DFT results

O vacancy near the interface of an amorphous HfO2 layer on a WS2 monolayer, within a-HfO2, 4.3 Å beyond interface 2, first shell of 4 Hf; TASK (remark: one site in one model; one charge is only metastable; the same calculation in HSE06 missed its lab check); Fermi level at the +1/0 charge-state crossover, relative to the monolayer WS2 VBM 2.65 eV